DFT results

* phenacite-type germanium nitride: PBE+D3(BJ) (remark: doubtful: it includes the strain energy of another functional's geometry) formation energy from the elements 0.0 eV per atom [experiment: Ge3N4 (phase not stated): formation enthalpy = -61.9 kJ/mol (298 K)]